With r2SCAN+U, we obtain for BaSr<sub>7</sub>MnTi<sub>7</sub>O<sub>24</sub> [R3m] an electron effective mass m* of 1.70 m0.
Calculations on Ti<sub>2</sub>(PO<sub>4</sub>)<sub>2</sub>(SeO<sub>4</sub>) [Cc] with DFT-r2SCAN yield an electron effective mass m* of 6.90 m0.
Calculations on ordered LiBaAs<sub>0.5</sub>P<sub>0.5</sub> [P-6m2] with r2SCAN+rVV10 yield an electron effective mass m* of 0.44 m0.
With r2SCAN+rVV10, we obtain for BiSbSe<sub>3</sub> [Pnma] an electron effective mass m* of 0.25 m0.